{"compound": "triclinic MgIn₂SeS₃", "space_group": "P1", "method": "r²SCAN", "crystal density [g cm⁻³]": 3.859, "mean distance to the closest neighbouring atom [Å]": 2.482, "lattice parameter a [Å]": 5.691, "b [Å]": 5.740, "c lattice constant [Å]": 6.894, "average distance between Se and its 3 nearest neighbours [Å]": 2.589}
{"compound": "Ba2GaSi5In2", "space_group": "Amm2", "method": "GGA-PBEsol", "crystal density [g cm⁻³]": 5.222, "mean distance to the closest neighbouring atom [Å]": 2.744, "lattice parameter a [Å]": 6.743, "b [Å]": 6.763, "c lattice constant [Å]": 9.964, "average distance between Ga and its 4 nearest neighbours [Å]": 2.614}
{"compound": "hexagonal MgCd₅ intermetallic", "space_group": "P6̄2m", "method": "r²SCAN", "crystal density [g cm⁻³]": 7.593, "mean distance to the closest neighbouring atom [Å]": 3.006, "lattice parameter a [Å]": 5.211, "c lattice constant [Å]": 5.452, "average distance from the Cd site to its 12 nearest neighbors [Å]": 3.121}
{"compound": "monoclinic Cd₂Hg₂Se₂STe", "space_group": "Pm", "method": "r²SCAN", "crystal density [g cm⁻³]": 6.590, "mean distance to the closest neighbouring atom [Å]": 2.634, "lattice parameter a [Å]": 7.160, "b [Å]": 4.383, "c lattice constant [Å]": 7.577, "β (conventional cell) [°]": 90.07}
{"compound": "rhombohedral magnesium cadmium zinc telluride MgCdZn₃Te₅", "space_group": "R3m", "method": "HSE06", "crystal density [g cm⁻³]": 5.174, "mean distance to the closest neighbouring atom [Å]": 2.702, "lattice parameter a [Å]": 4.439, "c lattice constant [Å]": 54.78, "average distance from the Te site to its 4 nearest neighbors [Å]": 2.727}
{"compound": "rhombohedral TiGe₃C₄", "space_group": "R3m", "method": "r²SCAN", "crystal density [g cm⁻³]": 5.307, "mean distance to the closest neighbouring atom [Å]": 1.987, "lattice parameter a [Å]": 3.254, "c lattice constant [Å]": 32.12, "average distance from the Ge site to its 4 nearest neighbors [Å]": 1.988}
{"compound": "orthorhombic Hf₃SeS₂", "space_group": "Cmcm", "method": "r²SCAN", "crystal density [g cm⁻³]": 10.60, "mean distance to the closest neighbouring atom [Å]": 2.623, "lattice parameter a [Å]": 10.12, "b [Å]": 5.849, "c lattice constant [Å]": 7.181, "average distance between Se and its 6 nearest neighbours [Å]": 2.687}
{"compound": "TlBiTe2", "space_group": "R3m", "method": "r²SCAN", "crystal density [g cm⁻³]": 7.667, "mean distance to the closest neighbouring atom [Å]": 3.215, "lattice parameter a [Å]": 4.495, "c lattice constant [Å]": 24.83, "average distance from the Tl site to its 6 nearest neighbors [Å]": 3.490, "measured": "TlBiTe2 (rhombohedral, R-3m): density 8.06 g/cm³ (experimental density)"}
{"compound": "orthorhombic potassium scandium titanium oxide KScTi₂O₆", "space_group": "Imm2", "method": "HSE06", "crystal density [g cm⁻³]": 4.157, "mean distance to the closest neighbouring atom [Å]": 1.985, "lattice parameter a [Å]": 5.502, "b [Å]": 7.499, "c lattice constant [Å]": 5.340, "average distance from the Ti site to its 6 nearest neighbors [Å]": 1.971}
{"compound": "Fr2Li2Hg2TeSe3", "space_group": "C2", "method": "r²SCAN", "crystal density [g cm⁻³]": 6.540, "mean distance to the closest neighbouring atom [Å]": 2.934, "lattice parameter a [Å]": 6.370, "b [Å]": 15.33, "c lattice constant [Å]": 6.374, "β (conventional cell) [°]": 90.26}
{"compound": "tetragonal Fe₂Pd₃Cu intermetallic", "space_group": "P4/mmm", "method": "r²SCAN", "crystal density [g cm⁻³]": 10.08, "mean distance to the closest neighbouring atom [Å]": 2.643, "lattice parameter a [Å]": 2.740, "c lattice constant [Å]": 10.85, "average distance from the Cu site to its 12 nearest neighbors [Å]": 2.669}
{"compound": "orthorhombic TiNbRu₂ intermetallic", "space_group": "Cmcm", "method": "r²SCAN", "crystal density [g cm⁻³]": 9.429, "mean distance to the closest neighbouring atom [Å]": 2.678, "lattice parameter a [Å]": 6.247, "b [Å]": 8.801, "c lattice constant [Å]": 4.393, "average distance from the Nb site to its 8 nearest neighbors [Å]": 2.704}